{"compound": "Nb5Rh6Sn", "space_group": "Cmmm", "method": "r²SCAN", "average Bader charge of Nb [e]": 1.09, "average Bader charge of Rh [e]": -0.96, "average Bader charge of Sn [e]": 0.32}
{"compound": "LiAuO₂", "space_group": "I4₁22, no. 98", "method": "r²SCAN", "average Bader charge of Li [e]": 0.90, "average Bader charge of Au [e]": 1.11, "average Bader charge of O [e]": -1.01}